Relaxed structures from a DFT study of these cases:
- C on O's site with added H near the interface of amorphous HfO2 on amorphous InGa3Zn2O8
- C on O's site near the interface of amorphous HfO2 on amorphous InGa3Zn2O8

They can include metastable forms and reference structures, such as a clean host or a free molecule. Learned potentials proposed many of the starting structures, and made any amorphous part.

A periodic cell (CGa30HHf40In10O159Zn20, charge +3), relaxed in r2SCAN:
261
Lattice="11 0 0 0 11 0 0 0 25.96" pbc="T T T"
O 8.204 1.493 0.033
O 6.208 8.427 0.005
Ga 0.861 4.908 0.088
O 0.653 1.367 0.47
Ga 1.795 9.484 0.583
O 4.263 0.048 0.748
Zn 4.68 1.953 0.704
O 4.464 5.835 0.765
O 10.246 5.956 0.929
O 0.317 8.345 0.924
O 3.402 8.546 0.944
In 9.823 2.424 1.102
O 7.685 9.979 1.294
O 1.786 5.653 1.572
O 7.171 5.864 1.641
Zn 7.293 0.842 1.678
Zn 7 8.038 1.77
In 9.753 9.812 1.799
Zn 5.637 4.693 1.942
O 3.217 2.222 2.098
O 1.31 10.483 2.076
Ga 1.51 1.37 2.201
O 6.126 2.71 2.205
Ga 0.479 6.881 2.216
Ga 4.481 9.922 2.22
O 0.645 3.137 2.378
In 3.455 6.872 2.432
O 8.908 7.812 2.398
O 9.33 0.88 2.546
Zn 2.53 4.031 2.525
Ga 8.86 5.777 2.467
O 9.088 3.835 2.644
O 5.215 8.181 2.874
O 5.827 0.159 3.054
O 1.703 7.901 3.135
O 4.224 4.902 3.32
Zn 4.738 1.953 3.356
Zn 7.598 3.047 3.51
O 10.579 5.947 3.561
Ga 10.857 4.134 3.721
Ga 1.464 9.636 3.788
O 3.425 10.131 3.802
O 10.406 9.624 3.933
O 1.209 0.976 4.138
O 8.149 6.01 4.295
O 1.921 4.313 4.543
In 9.087 7.906 4.522
Ga 6.801 10.576 4.491
In 10.117 0.736 4.567
Ga 5.432 7.837 4.723
O 7.111 8.812 4.711
O 3.432 6.943 4.783
O 7.995 0.857 5.066
O 3.906 1.866 5.087
O 10.389 2.949 5.085
O 6.635 3.495 5.056
Ga 3.596 5.143 5.093
Ga 3.8 10.981 5.402
In 1.801 2.5 5.522
Ga 7.198 5.156 5.561
O 5.754 6.274 5.673
O 1.62 9.291 5.664
O 5.647 10.865 5.99
Zn 5.132 2.942 6.209
Ga 2.81 7.992 6.163
O 4.612 8.629 6.316
H 5.483 9.968 6.404
O 9.571 8.001 6.514
O 10.398 0.164 6.608
Zn 10.988 9.265 6.695
Ga 10.198 3.556 6.836
O 3.928 4.38 6.759
Ga 7.668 1.143 6.861
O 10.446 5.356 6.984
C 2.684 10.99 7.044
O 1.978 1.027 7.087
O 7.939 5.049 7.26
O 0.998 3.361 7.367
Zn 5.559 7.204 7.378
O 6.288 2.155 7.516
O 9.035 2.315 7.621
Ga 9.12 6.563 7.607
O 2.016 7.24 7.625
Zn 1.119 5.452 7.891
O 8.042 10.726 8.055
O 7.357 7.479 8.161
Ga 9.903 0.311 8.359
In 7.604 3.552 8.745
O 0.301 9.714 8.683
Ga 4.084 4.572 8.79
O 4.483 6.547 8.829
Ga 2.222 10.171 8.824
Zn 1.636 2.44 8.903
Ga 7.656 9.124 8.895
O 3.674 2.751 9.034
Zn 5.351 1.634 9.126
O 10.096 6.806 9.237
Ga 2.755 7.225 9.395
O 5.888 4.519 9.514
O 2.334 5.306 9.51
O 3.439 8.998 9.557
O 1.852 0.621 9.873
Ga 10.735 8.501 10.03
O 9.821 0.905 10.088
O 7.033 1.999 10.131
In 6.217 6.529 10.156
O 6.352 8.864 10.249
O 8.982 9.189 10.193
O 4.63 0.47 10.383
O 8.781 4.09 10.465
O 1.334 7.688 10.59
O 1.118 2.978 10.705
Ga 9.485 5.8 10.705
Ga 4.739 9.707 10.74
Ga 8.186 0.852 11.011
Zn 0.461 0.304 11.136
In 3.209 1.871 11.11
O 8.021 6.795 11.14
Ga 1.793 4.658 11.366
Zn 7.234 3.418 11.641
O 3.531 3.924 11.573
O 10.932 5.18 11.652
Ga 7.888 8.727 11.71
O 5.004 6.631 11.839
O 0.095 9.478 11.854
In 10.265 3.017 12.028
O 7.573 10.578 12.177
O 8.317 1.994 12.502
Ga 4.638 4.991 12.505
Ga 1.124 7.918 12.494
O 4.614 9.329 12.469
O 10.978 1.174 12.797
O 2.086 6.204 12.796
O 2.835 0.837 12.859
O 6.18 4.114 12.965
Zn 5.692 7.897 13.239
O 1.277 3.595 13.277
O 10.552 7.271 13.347
O 7.585 8.14 13.393
Zn 10.376 10.302 13.463
Zn 3.433 10.121 13.659
O 9.689 4.089 13.804
Hf 0.239 5.401 13.849
O 2.091 8.535 14.033
Hf 7.383 0.728 14.103
Hf 1.573 1.815 14.088
O 4.25 5.172 14.348
Zn 8.913 7.329 14.555
O 5.711 1.975 14.708
Hf 3.143 6.853 14.721
O 8.92 10.608 14.707
Hf 5.711 3.967 15.037
O 4.893 7.858 14.984
O 0.551 10.768 15.018
O 6.09 10.554 15.248
O 8.433 2.06 15.331
O 1.638 5.579 15.357
O 3.022 2.368 15.466
O 3.257 10.517 15.527
O 7.322 4.994 15.569
O 10.053 5.873 15.584
O 0.377 2.178 15.715
Hf 9.113 4.005 15.815
Hf 9.94 0.809 16.074
Hf 4.578 0.92 16.111
O 7.924 7.794 16.169
Hf 1.523 9.418 16.175
Hf 6.155 8.816 16.415
O 2.659 7.631 16.595
O 10.952 8.052 16.671
O 5.373 3.976 17.023
Hf 1.815 2.968 17.118
O 10.938 4.08 17.06
Hf 0.65 6.152 17.057
O 10.16 10.35 17.467
O 5.949 1.223 17.579
O 5.462 7.189 17.571
O 8.427 4.258 17.73
Hf 9.121 8.472 17.723
O 9.518 1.813 17.847
Hf 6.846 5.622 17.776
O 7.49 9.695 17.845
O 3.486 1.849 17.863
O 4.92 9.738 17.867
O 2.131 10.052 17.905
O 2.16 4.799 18.003
Hf 3.666 8.083 18.415
O 1.045 1.769 18.544
O 8.229 6.838 18.692
Hf 5.261 2.848 18.767
Hf 10.047 3.634 18.904
O 10.743 5.754 18.907
O 1.644 7.513 18.988
Hf 10.062 0.406 19.221
Hf 6.394 10.941 19.154
Hf 2.665 0.494 19.3
O 6.092 4.762 19.415
O 10.12 8.442 19.528
O 3.819 6.438 19.628
O 6.897 2.109 19.781
Hf 1.768 5.614 19.901
O 4.619 0.943 19.977
O 3.267 9.422 20.075
O 8.332 10.809 20.066
O 0.762 10.793 20.177
O 0.726 3.892 20.334
O 8.876 4.53 20.302
O 9.868 2.063 20.431
O 4.161 3.451 20.394
Hf 9.442 6.519 20.44
Hf 0.955 8.776 20.473
O 6.1 9.754 20.862
O 2.365 1.573 21.141
Hf 4.728 5.34 21.122
Hf 7.572 3.286 21.248
O 0.38 6.812 21.274
O 8.03 7.713 21.316
Hf 0.564 2.271 21.508
O 2.65 5.634 21.732
Hf 4.363 9.067 21.84
Hf 8.032 9.669 21.757
Hf 4.221 2.011 21.946
O 10.189 9.495 21.914
O 6.613 4.935 21.974
O 5.252 7.195 21.98
O 2.26 8.483 22.127
O 6.219 2.172 22.52
O 9.102 5.768 22.531
O 4.257 10.985 22.543
O 4.21 3.972 22.848
O 8.714 2.79 22.884
Hf 7.181 6.721 22.918
Hf 1.613 6.819 23.033
O 0.535 3.454 23.126
O 0.403 0.952 23.255
O 7.011 8.791 23.401
O 8.569 10.817 23.462
Hf 10.575 10.194 23.69
Hf 9.716 4.337 23.765
O 0.352 8.292 23.997
O 4.199 8.938 24.013
O 3.211 1.748 24.074
Hf 7.156 2.261 24.372
O 3.051 6.369 24.41
O 0.258 5.847 24.474
O 5.731 6.012 24.462
Hf 3.942 10.874 24.556
Hf 1.298 2.145 24.688
Hf 4.11 4.529 24.687
O 6.075 0.384 24.789
O 8.359 6.901 24.753
O 8.04 4.06 24.919
O 1.942 10.431 25.003
Hf 7.433 9.905 25.077
O 5.475 3.135 25.387
Hf 10.149 7.434 25.353
Hf 4.557 7.498 25.362
O 9.524 9.498 25.446
O 10.674 3.528 25.517
O 2.328 3.845 25.471
Zn 7.226 5.586 25.716

A periodic cell (CGa30HHf40In10O159Zn20, charge +4, net moment 1 μB), relaxed in r2SCAN:
261
Lattice="11 0 0 0 11 0 0 0 25.96" pbc="T T T"
O 8.15 1.485 0.038
O 6.38 8.58 0
Ga 0.912 4.941 0.154
O 0.767 1.328 0.306
Zn 4.067 2.223 0.363
O 4.544 0.271 0.645
Ga 1.873 9.431 0.558
O 4.567 5.902 0.769
O 10.364 5.93 0.971
O 0.408 8.414 0.993
O 3.582 8.647 1.028
In 9.77 2.432 1.075
Zn 6.571 0.948 1.216
O 1.901 5.712 1.591
O 7.229 5.825 1.614
Zn 7.093 8.097 1.716
In 9.718 9.866 1.825
O 7.605 10.302 1.892
Zn 5.669 4.686 1.967
O 2.038 10.548 2.044
O 3.126 2.267 2.078
O 9.012 7.8 2.134
Ga 1.29 1.327 2.162
O 6.181 2.748 2.181
Ga 4.018 10.247 2.164
O 0.655 3.197 2.33
Ga 0.608 6.891 2.251
O 10.306 0.822 2.362
Ga 8.903 5.751 2.399
Zn 2.527 4.085 2.555
O 9.114 3.836 2.694
In 3.635 6.975 2.696
O 5.526 7.901 2.942
O 5.404 0.179 3.152
Zn 4.71 2.128 3.237
O 1.794 7.903 3.206
O 4.224 4.967 3.396
Zn 7.666 2.797 3.568
O 10.588 5.969 3.598
Ga 10.855 4.073 3.754
O 10.592 9.576 3.838
Ga 7.168 10.57 3.766
Ga 1.57 9.663 3.946
O 3.5 9.748 3.974
O 1.294 0.792 4.157
O 8.167 1.047 4.24
O 8.042 6.199 4.234
Ga 6.555 7.501 4.366
O 7.74 8.902 4.427
In 9.562 7.817 4.48
In 10.175 0.74 4.637
O 1.947 4.146 4.571
O 6.611 3.656 4.933
Ga 4.498 10.859 4.997
O 4.088 1.711 5.1
O 10.447 2.956 5.16
Ga 3.518 5.062 5.188
O 3.267 6.823 5.169
In 2.061 2.248 5.395
O 6.241 10.624 5.493
Ga 7.281 5.162 5.625
O 5.972 6.492 5.762
O 1.534 9.314 5.811
Zn 5.367 2.851 6.159
Ga 2.624 7.976 6.355
O 9.795 7.706 6.533
O 10.231 0.051 6.629
O 4.065 4.186 6.724
O 4.325 8.838 6.854
Zn 10.925 9.251 6.908
Ga 6.834 0.246 7.049
Ga 10.634 3.38 6.984
O 1.24 2.462 7.224
O 8.146 4.965 7.228
C 4.253 10.113 7.26
O 6.484 1.991 7.446
O 10.79 5.133 7.444
Zn 5.579 7.357 7.392
H 3.248 10.489 7.5
Ga 9.299 6.381 7.708
O 9.45 2.362 7.936
O 1.957 7.682 8.041
O 5.253 10.567 7.996
O 8.03 10.528 8.219
Ga 9.717 0.532 8.339
O 7.41 7.366 8.306
Zn 0.985 6.047 8.614
In 7.796 3.364 8.671
Ga 4.208 4.392 8.659
O 4.574 6.319 8.659
Zn 1.966 1.838 8.803
O 0.111 9.617 8.852
O 3.82 2.565 9.029
Ga 7.654 8.974 9.13
Zn 5.407 1.436 9.16
Ga 1.992 9.29 9.284
O 6.024 4.304 9.45
O 10.15 6.775 9.448
O 2.447 5.211 9.649
O 3.73 8.751 9.716
O 2.114 0.095 9.803
Ga 3.314 6.929 10.023
O 7.11 1.846 10.056
In 6.324 6.312 10.079
O 9.736 0.794 10.209
Ga 10.606 8.518 10.28
O 6.366 8.685 10.485
O 8.889 9.108 10.496
O 1.346 2.433 10.579
O 8.71 4.111 10.585
O 1.486 7.868 10.611
O 4.954 0.431 10.788
Ga 4.807 9.633 10.914
Zn 0.543 0.423 11.025
Ga 9.565 5.823 11.046
Ga 8.077 0.663 11.096
In 3.352 1.626 11.184
Ga 1.81 4.135 11.177
O 4.598 6.445 11.338
O 7.938 6.649 11.316
Zn 6.979 3.345 11.436
O 0.092 4.783 11.456
O 3.559 3.688 11.644
Ga 7.794 8.506 11.903
In 9.953 2.936 11.962
O 0.151 9.544 11.952
O 7.453 10.458 12.351
O 8.067 1.942 12.522
Ga 4.467 5.02 12.47
Ga 1.129 7.96 12.521
O 10.471 6.95 12.611
O 4.374 9.157 12.608
O 10.875 1.246 12.753
O 6.105 4.224 12.814
O 2.669 0.739 12.912
O 2.173 6.389 12.926
O 1.406 3.607 13.219
Zn 10.32 10.419 13.446
O 7.558 8.07 13.637
O 9.736 4.116 13.698
Hf 0.377 5.355 13.681
Zn 3.19 10.088 13.747
Zn 5.808 8.801 13.773
Hf 7.329 0.791 14.132
Hf 1.458 1.834 14.068
O 1.849 8.575 14.222
O 4.328 5.291 14.33
O 5.65 2.034 14.706
Zn 8.455 6.809 14.742
O 8.9 10.677 14.737
Hf 3.132 6.921 14.781
Hf 5.849 4.066 14.901
O 0.554 10.943 15.052
O 4.833 7.958 15.201
O 6.019 10.498 15.18
O 8.372 2.139 15.334
O 7.511 5.066 15.298
O 1.687 5.542 15.347
O 10.163 5.918 15.398
O 2.891 2.326 15.484
O 0.145 2.415 15.585
O 3.215 10.524 15.627
Hf 9.302 3.973 15.747
Hf 9.905 0.881 16.062
Hf 4.502 0.99 16.107
Hf 1.393 9.514 16.272
O 7.768 7.607 16.443
Hf 6.115 8.875 16.618
O 2.521 7.658 16.671
O 10.869 8.073 16.706
O 5.548 4.14 16.918
Hf 0.7 6.222 17.014
Hf 1.819 3.08 17.105
O 10.988 4.187 17.088
O 10.318 10.415 17.436
O 5.946 1.308 17.53
O 8.489 4.423 17.601
Hf 6.926 5.799 17.745
O 5.402 7.299 17.726
O 9.511 1.901 17.83
Hf 9.145 8.521 17.794
O 7.571 9.843 17.813
O 3.529 2.001 17.87
O 2.201 4.884 18.017
O 4.939 9.862 17.983
O 2.176 10.078 17.981
O 1.063 1.791 18.447
Hf 3.601 8.189 18.473
Hf 5.342 3.01 18.666
O 8.269 6.936 18.815
Hf 10.041 3.74 18.889
O 10.776 5.862 18.903
O 1.636 7.632 19.086
Hf 6.446 0.089 19.168
Hf 10.142 0.499 19.181
Hf 2.713 0.583 19.299
O 6.113 4.922 19.358
O 10.134 8.595 19.573
O 6.936 2.228 19.73
O 3.78 6.523 19.662
Hf 1.777 5.714 19.929
O 4.673 1.026 19.977
O 8.408 10.923 20.051
O 3.289 9.523 20.151
O 0.816 10.94 20.209
O 4.257 3.541 20.332
O 0.74 3.954 20.286
O 8.87 4.616 20.256
O 9.892 2.153 20.405
Hf 9.509 6.578 20.472
Hf 0.994 8.905 20.572
O 6.189 9.881 20.883
O 2.424 1.716 21.112
Hf 4.761 5.423 21.088
Hf 7.633 3.348 21.257
O 0.417 6.903 21.323
O 8.125 7.791 21.336
Hf 0.589 2.339 21.484
Hf 8.171 9.742 21.702
Hf 4.314 2.091 21.847
O 2.667 5.702 21.774
O 5.337 7.272 21.919
Hf 4.454 9.149 21.857
O 6.647 4.99 21.96
O 10.355 9.568 21.951
O 2.302 8.573 22.215
O 6.277 2.233 22.487
O 9.125 5.788 22.502
O 4.242 0.091 22.552
O 4.235 4.008 22.823
O 8.738 2.869 22.908
Hf 7.231 6.775 22.888
O 0.519 3.541 23.083
Hf 1.648 6.898 23.091
O 0.54 0.991 23.227
O 7.094 8.883 23.329
O 8.725 10.842 23.426
Hf 9.756 4.427 23.803
Hf 10.701 10.248 23.752
O 4.409 8.968 24.008
O 0.314 8.322 24.092
O 3.273 1.787 24.354
Hf 7.147 2.375 24.376
O 5.798 6.126 24.431
O 0.291 5.901 24.531
O 3.128 6.534 24.456
Hf 4.005 10.876 24.55
Hf 4.169 4.686 24.638
O 6.175 0.452 24.68
Hf 1.313 2.267 24.65
O 8.424 6.918 24.725
Hf 7.502 9.973 24.921
O 2.058 10.271 24.941
O 8.11 4.098 24.983
O 5.476 3.248 25.351
O 10.724 3.55 25.536
O 2.404 3.95 25.453
Hf 10.147 7.473 25.484
Hf 4.672 7.576 25.475
O 9.479 9.569 25.575
Zn 7.239 5.628 25.705

A periodic cell (CGa30HHf40In10O159Zn20, charge +3), relaxed in r2SCAN:
261
Lattice="11 0 0 0 11 0 0 0 25.96" pbc="T T T"
O 6.382 8.565 0.031
O 8.229 1.584 0.09
Ga 0.932 4.951 0.16
O 0.921 1.416 0.31
O 4.158 0.337 0.514
Ga 1.885 9.495 0.53
Zn 4.415 2.261 0.666
O 4.57 5.927 0.769
O 10.38 5.963 0.966
O 0.424 8.438 0.963
O 3.581 8.691 1.018
In 9.859 2.491 1.119
Zn 6.832 0.929 1.286
O 1.912 5.739 1.595
O 7.264 5.869 1.625
Zn 7.137 8.116 1.753
In 9.827 9.861 1.827
O 7.751 10.191 1.886
Zn 5.684 4.782 2.034
Ga 4.024 10.334 2.129
O 1.998 10.548 2.056
Ga 1.369 1.371 2.167
O 3.18 2.297 2.196
O 6.105 2.828 2.152
O 10.389 0.838 2.32
O 0.682 3.247 2.335
Ga 0.616 6.924 2.261
O 9.062 7.792 2.268
Ga 8.932 5.78 2.439
Zn 2.575 4.121 2.571
O 5.587 0.234 2.735
O 9.134 3.87 2.712
In 3.638 7.023 2.705
O 5.545 7.902 2.96
O 1.815 7.964 3.186
Zn 4.797 2.021 3.342
O 4.238 5.036 3.414
Zn 7.671 2.833 3.536
O 10.616 5.992 3.618
Ga 7.126 10.571 3.738
Ga 10.921 4.121 3.793
O 10.617 9.608 3.864
Ga 1.622 9.723 3.934
O 3.578 9.959 3.949
O 8.203 1.051 4.078
O 1.309 0.836 4.158
O 8.03 6.22 4.275
Ga 6.521 7.509 4.422
In 9.522 7.875 4.496
In 10.188 0.759 4.601
O 1.952 4.194 4.578
O 7.661 8.948 4.555
O 6.618 3.643 4.921
O 4.069 1.736 5.118
O 3.211 6.835 5.149
O 10.47 2.974 5.168
Ga 3.551 5.094 5.206
O 6.144 10.913 5.341
In 2.06 2.295 5.394
Ga 4.278 10.842 5.393
Ga 7.272 5.151 5.636
O 5.923 6.443 5.776
O 1.609 9.364 5.794
Zn 5.382 2.825 6.158
Ga 2.668 8.001 6.375
O 9.806 7.716 6.538
O 10.264 0.06 6.588
O 4.087 4.181 6.725
O 4.357 8.748 6.869
Zn 10.975 9.258 6.863
Ga 6.828 0.211 6.975
Ga 10.641 3.374 7.002
O 1.268 2.498 7.238
O 8.136 4.95 7.238
C 4.256 10.118 7.242
O 6.507 1.971 7.437
Zn 5.564 7.337 7.42
O 10.779 5.132 7.46
Ga 9.287 6.38 7.7
O 9.474 2.33 7.945
H 3.36 10.285 7.857
O 1.887 7.713 8.017
O 5.378 10.472 7.994
O 8.061 10.494 8.131
Ga 9.741 0.477 8.322
O 7.395 7.351 8.309
Zn 0.967 6.066 8.626
In 7.8 3.312 8.662
Ga 4.241 4.34 8.657
O 4.563 6.26 8.687
Zn 1.973 1.794 8.792
O 0.062 9.655 8.826
O 3.842 2.518 9.023
Zn 5.413 1.316 9.113
Ga 7.59 8.993 9.093
Ga 1.965 9.261 9.277
O 10.116 6.779 9.446
O 6.041 4.269 9.472
O 2.406 5.217 9.68
O 2.092 0.063 9.815
O 3.684 8.687 9.763
O 7.09 1.797 10.05
In 6.333 6.287 10.076
Ga 3.323 6.874 10.063
O 9.722 0.784 10.206
Ga 10.557 8.542 10.248
O 6.341 8.659 10.483
O 8.837 9.122 10.467
O 1.354 2.414 10.569
O 8.69 4.093 10.582
O 1.402 7.873 10.598
O 4.93 0.388 10.781
Ga 4.78 9.594 10.918
Zn 0.526 0.423 11.025
Ga 9.553 5.81 11.037
Ga 8.071 0.632 11.093
In 3.354 1.612 11.169
Ga 1.792 4.116 11.184
O 7.93 6.636 11.324
Zn 6.937 3.312 11.405
O 4.62 6.418 11.365
O 0.068 4.763 11.46
O 3.557 3.673 11.627
Ga 7.773 8.495 11.89
In 9.914 2.925 11.961
O 0.096 9.543 11.953
O 7.433 10.441 12.358
O 8.045 1.92 12.518
Ga 4.477 4.981 12.477
Ga 1.081 7.957 12.508
O 10.443 6.93 12.626
O 4.355 9.133 12.619
O 10.861 1.25 12.755
O 6.102 4.171 12.827
O 2.658 0.736 12.903
O 2.148 6.391 12.907
O 1.411 3.605 13.213
Zn 10.294 10.421 13.448
O 7.546 8.056 13.63
O 9.728 4.097 13.705
Hf 0.36 5.345 13.677
Zn 3.165 10.081 13.737
Zn 5.799 8.791 13.773
Hf 7.311 0.782 14.132
Hf 1.449 1.83 14.062
O 1.823 8.569 14.21
O 4.314 5.273 14.331
O 5.633 2.015 14.721
Zn 8.441 6.794 14.736
O 8.881 10.669 14.743
Hf 3.116 6.917 14.759
Hf 5.832 4.048 14.919
O 0.539 10.937 15.049
O 4.826 7.935 15.198
O 6.005 10.482 15.176
O 8.359 2.13 15.332
O 7.496 5.05 15.299
O 1.674 5.54 15.334
O 10.149 5.904 15.4
O 2.878 2.307 15.487
O 0.136 2.408 15.581
O 3.196 10.509 15.618
Hf 9.29 3.963 15.751
Hf 9.894 0.874 16.061
Hf 4.494 0.962 16.121
Hf 1.38 9.503 16.267
O 7.759 7.585 16.444
Hf 6.105 8.86 16.611
O 2.51 7.648 16.656
O 10.856 8.059 16.704
O 5.536 4.126 16.933
Hf 0.693 6.211 17.01
Hf 1.806 3.061 17.105
O 10.98 4.176 17.089
O 10.302 10.401 17.428
O 5.946 1.307 17.529
O 8.479 4.417 17.606
O 5.395 7.296 17.734
O 9.501 1.892 17.826
Hf 6.91 5.781 17.755
Hf 9.131 8.504 17.794
O 7.558 9.824 17.808
O 3.52 1.989 17.869
O 4.916 9.87 17.943
O 2.195 4.875 18.007
O 2.164 10.056 17.977
O 1.052 1.763 18.43
Hf 3.589 8.184 18.467
Hf 5.321 2.986 18.697
O 8.25 6.925 18.826
Hf 10.03 3.73 18.892
O 10.762 5.855 18.899
O 1.626 7.621 19.074
Hf 6.439 0.086 19.166
Hf 10.146 0.486 19.174
Hf 2.73 0.564 19.3
O 6.099 4.904 19.368
O 10.125 8.582 19.569
O 6.936 2.219 19.74
O 3.77 6.518 19.666
Hf 1.771 5.704 19.921
O 4.677 1.02 19.959
O 8.407 10.919 20.043
O 3.302 9.513 20.139
O 0.815 10.92 20.202
O 0.738 3.94 20.263
O 8.868 4.6 20.272
O 9.897 2.138 20.396
O 4.25 3.525 20.372
Hf 9.501 6.567 20.477
Hf 0.985 8.892 20.565
O 6.197 9.835 20.833
O 2.418 1.694 21.075
Hf 4.757 5.413 21.099
Hf 7.616 3.337 21.272
O 0.413 6.896 21.314
O 8.133 7.789 21.354
Hf 0.59 2.324 21.473
Hf 8.16 9.742 21.695
O 2.652 5.684 21.764
Hf 4.263 2.102 21.938
O 5.332 7.257 21.937
Hf 4.469 9.139 21.854
O 10.343 9.577 21.941
O 6.659 4.996 21.955
O 2.313 8.562 22.194
O 4.357 0.064 22.501
O 6.265 2.24 22.523
O 9.131 5.793 22.514
O 4.277 4.083 22.839
O 8.746 2.852 22.905
Hf 7.224 6.771 22.897
O 0.529 3.563 23.048
Hf 1.66 6.888 23.081
O 0.471 1.024 23.219
O 7.029 8.893 23.307
O 8.692 10.835 23.424
Hf 10.697 10.255 23.744
Hf 9.766 4.415 23.788
O 3.222 1.815 23.934
O 0.318 8.313 24.042
O 4.361 9.017 24.035
Hf 7.169 2.364 24.393
O 0.307 5.899 24.52
O 5.811 6.152 24.451
O 3.135 6.546 24.451
Hf 3.899 10.938 24.496
Hf 1.358 2.304 24.608
Hf 4.188 4.703 24.672
O 8.423 6.98 24.726
O 6.205 0.454 24.842
O 8.084 4.136 24.934
Hf 7.494 9.923 24.92
O 1.946 10.299 24.862
O 5.474 3.223 25.327
O 2.423 3.955 25.434
Hf 10.18 7.478 25.447
O 10.734 3.574 25.519
Hf 4.663 7.612 25.478
O 9.498 9.567 25.546
Zn 7.264 5.664 25.718
